PET-OMat-S (machine-learned potential) run on IrPd (space group P4/mmm, tetragonal) (remark: without LO-TO splitting) finished: highest zone-center phonon = 203 cm⁻¹
PET-OMAD-S (machine-learned potential) run on Pt2SeS (space group Fmmm, orthorhombic), uniaxial strain ε = -0.75% along [100] (remark: without LO-TO splitting) finished: highest zone-center phonon = 396 cm⁻¹
r2SCAN meta-GGA run on NbRuCo2 (space group P4/mmm, tetragonal), shear strain of +3% between the [001] and [110] directions (remark: without LO-TO splitting) finished: highest zone-center phonon = 246 cm⁻¹
DFT-LDA run on YCuMnGe2 (space group I-4m2, tetragonal) (remark: without LO-TO splitting) finished: highest zone-center phonon = 278 cm⁻¹